Computed values

crystal & case & theory & remark & initial-state part of the Ta 4f7/2 shift (relative to Ta bonded to 5 N in gaseous Ta(NMe2)5) [eV] \\
\hline
adsorbate-free Si(100) with buckled Si-Si dimers in a p(2×2) arrangement & Ta atom (in C8H24N4Ta; bonded to 4 N, and to Si of the surface) of reacted Ta(NMe2)5 (split into C6H18N3Ta (on Si) and 2 × C2H6N (on Si)), coverage 0.85 per nm² & r2SCAN ΔSCF on r2SCAN+rVV10 geometries & not checked against measurements; other products may be lower; less sure for a transition metal in a compound & 2.57 \\